Simulation summary

r²SCAN run on Zn on the Si site at the (110) twin boundary in MnP-type NiSi, solute swapped for a Si atom 1.0 Å from the plane of the boundary, one per 0.68 nm² of boundary area (remark: not checked against measurements) finished: segregation energy from a substitutional site in bulk NiSi (negative if bound) = 0.04 eV
HSE06 run on Al on Hf's site in a stack of monoclinic HfO2(001) between TaN(001) electrodes, 3.2 Å from the electrode's outer plane at interface 1, in the monoclinic HfO2, at a site bonded to 1 N + 6 O, 7.5×10¹³ per cm² (remark: one site in one model; the defect moves or rebonds away from this site; includes another atom's leaving its site; includes a wider rearrangement of the stack; only its sign was checked against measurements) finished: shift of the electron barrier (positive if the effective work function rises) = 0.10 eV
B3LYP-D4/C-PCM run on the second intermediate in the aqueous cleavage of the Ge-H bond of Ge(SiH3)2(OH)-H (a cluster model of SiGe) by OH⁻, 3 further explicit waters, etchant at 1 mol/L, associative path; at this point: with the bond broken and a new group on the center finished: Ge-H distance (bond to the leaving group) = 3.391 Å
r²SCAN run on InGaZnO₄ with an amorphous structure, H atom (neighbours Ga at 1.60 Å (which has 3 O), In at 2.39 Å (5 O); nearest O at 2.83 and 2.85 Å) at an O vacancy holding two H (charge +2; as one H on metal and a hydroxyl; the missing O was bonded to 1 In, 1 Ga and 1 Zn; nearest metals Ga at 1.8 Å, In at 2.4 Å, Zn at 2.5 Å, Zn at 3.0 Å and Ga at 3.6 Å) (remark: such values missed their lab check, which had only other elements; a learned potential made the glass) finished: quadrupole coupling C_Q of ²H = 0.066 MHz, field-gradient asymmetry η = 0.12
rev-vdW-DF2 run on V3B2 (P4/mbm) (remark: not checked against measurements) finished: harmonic enthalpy of formation at 298 K = -0.739 eV/atom
transition-state theory on optB88-vdW//r2SCAN+rVV10 run on OH-terminated amorphous HfO₂ (6.7 OH nm⁻²), reaction C5HF6O2* + H* → Hhfac at a full inhibitor layer of hexafluoroacetylacetone (enol) (bound by Hhfac + OH* → C5HO2F6* + H2O; 2.5 per nm²), 1.19 nm² periodic slab model (remark: r2SCAN+rVV10 missed its lab check on layers' densities and losses; one patch of a glass that a learned potential made) finished: log10 of the net rate per site in s⁻¹, ignoring competing reactions (150 °C) = -8.2, log10 of the net rate per site in s⁻¹, ignoring competing reactions (250 °C) = -3.0, log10 of the net rate per site in s⁻¹, ignoring competing reactions (350 °C) = 0.2, log10 of the net rate per site in s⁻¹, ignoring competing reactions (450 °C) = 2.2
r²SCAN run on a-In-Zn-O (cation ratio In:Zn = 5:1), O atom (bonded to 3 In and 1 Zn at 2.03 to 2.23 Å), melt-quench model no. 2, without defects (remark: such values missed their lab check; a learned potential made the glass) finished: quadrupole coupling C_Q of ¹⁷O = -1.17 MHz, field-gradient asymmetry η = 0.58
r2SCAN+rVV10 run on single Cr atom on S-deficient freestanding monolayer 1H-MoS₂, two neighbouring S atoms removed from the top surface, deposited from above, final relaxed position (remark: this method missed its lab check) finished: height above the sheet's mid-plane = 2.06 Å
HSE06 run on V_O–2H complex near the a-SiO₂/a-InGaZnO₄ interface in model 2, distance from interface 1 into the amorphous SiO₂: 0.4 Å (remark: one site in one model; includes a wider rearrangement of the stack; the passivant doesn't stay bonded at the defect; binding against interstitial H probably comes from the glass's unlike sites, not an attraction; an unsure charge correction; its depth differs with its charge; not checked against measurements) finished: binding energy (positive if bound) relative to 2 separate atoms of interstitial H 5.0 Å into the amorphous SiO2 (Fermi level at mid-gap of amorphous InGaZnO4) = 1.70 eV
B3LYP-D4/C-PCM run on the first intermediate in the aqueous cleavage of the Ga-N bond of Ga(OH)2(H2O)-NHGa(OH)2(H2O) (a cluster model of GaN) by HF2⁻, 3 further explicit waters, etchant at 1 mol/L, a path on which the metal first binds the new group; at this point: with the bond whole and a new group other than water on the metal finished: Ga-N distance (bond to the leaving group) = 1.961 Å, Ga-F distance (new bond) = 1.846 Å, angle between the new bond and the bond to the leaving group = 107 degrees
rev-vdW-DF2 run on reaction Ru(cymene)(chd)* → Ru(cyclo[C(C(CH3)2)CHCHC(CH3)CHCH])(chd)* + H* on Ru(0001) precovered with 3.8 NH per nm², 1.59 nm² cell, chd: 1,3-cyclohexadiene, cymene: p-cymene (remark: this method missed its lab check on clean surfaces' barriers; the barrier may be too high, as the path starts above the reactants' lowest state; it binds differently on the clean surface) finished: energy of the transition state less that on the clean surface, both relative to the gas = 1.05 eV
HSE06 run on interstitial O in amorphous In-Zn oxide (In:Zn = 1:1), at a site where it rests at charge 0 as a peroxide ion, with O bonded to Zn at 1.99 Å, Zn at 2.16 Å, In at 2.21 Å, and O bonded to Zn at 2.12 Å, Zn at 2.19 Å, In at 2.30 Å (remark: a learned potential made the glass; not checked against measurements, and a related check on crystals missed; a single hole may be bound too weakly; one site in one model) finished: transition level below conduction band (0/-1) = 0.23 eV, transition level below conduction band (-1/-2) = 0.85 eV, transition level above valence band (0/-1) = 1.84 eV, transition level above valence band (-1/-2) = 1.22 eV
r2SCAN+rVV10 run on amorphous-phase CaMgSi₂O₆, reaction Si-O + H2O → Si-OH + H-O of one molecule with one Si-O bond, for one 1.61 Å Si–O bond chosen for a low-energy transition state, attacked Si bonded to 4 O, leaving O bonded to 1 Si and 3 Ca at 94°, 105° and 136° to that bond (remark: a learned potential made the glass; the highest of 2 saddles; the attacked bond doesn't fully break) finished: calculated gap of the cell at Γ (at the transition state) = 4.75 eV
r2SCAN on HSE06 geometries run on beta-Si₃N₄, P-on-N substitution, charge -1, spin 1/2, on the N site with 3 Si at a mean 1.74 Å, about C1 symmetry, nucleus: Si with 4 N at 1.72 to 1.80 Å and 1 Si at 2.45 Å, 2.45 Å from the atom with the most spin (remark: this charge is never the stable one) finished: net spin on the atom (in its Voronoi cell) = 0.179 electrons
r2SCAN+rVV10 run on alpha-cristobalite SiO₂ (101) surface, single silanol coverage 4.9 /nm², reaction O-SiMe3* + O3 → O-SiMe2(OOOMe)* (oxidant's insertion; following O-H* + SiMe3(NMe2) → O-SiMe3* + HNMe2; the grafted Si is bonded to one O of the surface), 1.63 nm² simulation cell finished: zero-point correction to the activation barrier (from the adsorbed state) = 0.00 eV, zero-point correction to the transition-state energy (relative to the separated reactants) = 0.03 eV, zero-point correction to the adsorption energy before reaction = 0.03 eV, zero-point correction to the reaction energy (from the separated reactants to the product) = 0.18 eV
harmonic transition-state theory on optB88-vdW//rev-vdW-DF2 run on the reaction Al(CH3)2* + CoCl2* → Al(CH3)2Cl* + CoCl* on Al/Co-terminated CoAl(110) (remark: the same calculation in rev-vdW-DF2 missed its lab check on barriers; the saddle has no imaginary mode on a rigid slab; close to its periodic image, so may depend on the cell's size; a lower path, on which other bonds change too, may exist; the barrier may be too low, as DFT didn't follow the whole path) finished: log10 of the forward rate constant in s⁻¹ (200 °C, per site at unit coverages) = 8.5, log10 of the forward rate constant in s⁻¹ (300 °C, per site at unit coverages) = 9.1, log10 of the forward rate constant in s⁻¹ (400 °C, per site at unit coverages) = 9.5